tetragonal magnesium germanium phosphide (space group I-42d); DFT-HSE06; computed bandgap 2.11 eV [experiment: MgGeP2 (sphalerite, F-43m): band gap = 2.0 eV]
orthorhombic calcium fluoride (space group Pnma); DFT-HSE06; computed bandgap 10.02 eV [experiment: CaF2 (Fm-3m): band gap = 12.0 eV (approximate value)]